At the r2SCAN meta-GGA level, monoclinic Sc4CSeS2 (space group P2/m) shows a dimensionless electron–phonon coupling λel-ph of 0.327 and an electron mean free path λ (300 K) of 6.630 nm.
According to HSE06 hybrid DFT, TaRuCo (space group P63/mmc) (-3% uniaxial strain along [0001]) has a mean density of states in a window of roughly ±0.2 eV centred on EF of 0.374 states/eV per atom, an energy relative to the unstrained structure of 18.47 meV/atom and a tension-positive uniaxial stress of -15.15 GPa.
According to r2SCAN+SOC, rhombohedral Hg4ZnS3Se2 (space group R3m) has a volume per atom of 26 Å³ per atom.
According to PBEsol+DMFT, O1-NiO2 (space group P-3m1) has a largest lasting magnetic moment of any d shell in the paramagnetic regime of 0.041 μB and a largest instantaneous d-shell magnetic moment of 1.191 μB.